First-principles data

crystal & symmetry & system & method & remark & result \\
\hline
HfO2 & Pca21 & F on O's site, on the 4a site with 3 Hf + 1 O neighbours at a mean 2.21 Å & DD-RSH-CAM & this method missed its lab check & charge-state transition level (+1/−1) referenced to the VBM 6.25 eV; charge-state transition level (+1/−1) under the CBM 0.85 eV \\
CH3C(CH)CH3 adsorbed on Ni(111) & - & - & rev-vdW-DF2 & - & q_ads (Bader) -0.33 e; ΔΦ upon adsorption (1 adsorbate per 0.85 nm²) -0.86 eV; harmonic ν_max of the adsorbate 3002 cm^-1 \\